Simulation summary

At the DFT (PBEsol) level, TaVP2 (space group C2) (+1% biaxial strain in the (001) plane) shows an energy relative to the unstrained cell of 3.926 meV/atom and a mean in-plane stress, positive in tension of 4.397 GPa.
At the DFT (PBEsol) level, LaAlO3 (space group I4/mcm) shows a mean electron mass of 0.54 m_e.
At the rev-vdW-DF2 level, Hf4ZrSe10 (space group P-3m1) (-1.6% biaxial strain in the (0001) plane) shows an energy relative to the unstrained cell of 5.840 meV/atom and a mean in-plane stress, positive in tension of -2.309 GPa.
At the DFT (PBEsol) level, Fe3In2 (space group R-3m) (+1% biaxial strain in the (0001) plane, other dimensions held) shows a density of states within about 0.2 eV of the Fermi level of 0.868 states/eV per atom, a spin polarisation near the Fermi level of -49.21 %, a largest spin moment on one atom of 2.065 μB, an energy relative to the unstrained cell of 2.509 meV/atom and a mean in-plane stress, positive in tension of 2.627 GPa.